According to GGA-PBEsol, CoPtCu [Imm2, #44] has a heat of formation of 0.0 eV/atom. At the DFT-LDA level, BaSrCuO<sub>2</sub>Br [R3m, #160] (superlattice period 1 + 1) (remark: doubtful) shows a hole conductivity effective mass (directional harmonic mean) of 6.781 mₑ. At the SevenNet-0 (machine-learned potential) level, LaYLuAlO<sub>6</sub> [R3, #146] (superlattice period 1 + 1) shows a heat of formation of -3.3 eV/atom. According to PW91, Ca<sub>4</sub>AsPO [I4mm, #107] (superlattice period 1 + 1) has a hole conductivity effective mass (directional harmonic mean) of 0.378 mₑ.